First-principles data

The band of the scissor of BH2 bonded to B and N (2 modes per cell) at the reacting site after the step N-H* + B2H6 → N-B2H5* + H2 on β-Si3N4(0001) with 6.0 NH2 and 6.0 NH per nm² (1.5 nm² cell) was studied in PBEsol (remark: not checked against measurements; the product may have lower forms; rough, from few k-points), where its infrared intensity (per cell, summed over both in-plane directions) equals 69 km/mol.

The band of the O-H stretch of weakly hydrogen-bonded OH bonded to Si (one mode per cell) at the reacting site before the step O-SiMe3* + MgCp2 → O-Mg(C5H5)* + Si(C5H5)Me3 (earlier: SiMe3(NMe2) binds at O-H and loses NMe2 as HNMe2) on α-cristobalite SiO₂(101) surface with 4.9 single silanol groups per nm² (1.6 nm² supercell) was studied in PBEsol (remark: not checked against measurements), where its infrared intensity (per cell, field normal to the surface) equals 0.6 km/mol.

Within r2SCAN+rVV10, the band of the symmetric Si-H stretch of SiH2 bonded to two Ge (one mode per cell) at the reacting site before the step SiH2* → Si* + H2(g) (bridging the two atoms of one dimer (Ge and Ge)) on 1 ML Ge/Si(001)-2×1, otherwise H-covered (2.4 nm² supercell) (remark: not checked against measurements) is found to have an infrared intensity (per cell, field normal to the surface) of 39 km/mol.

Within r2SCAN+rVV10, the band of the rock of CH3 bonded to Ru (2 modes per cell) at the reacting site after the step Pt(MeCp)Me3 → Pt(MeCp)Me2* + Me* on Ru(0001), with a quarter layer of O in hcp hollows (2×2) (1.0 nm² cell) (remark: not checked against measurements; the product may have lower forms) is found to have an infrared intensity (per cell, field normal to the surface) of 0.0 km/mol.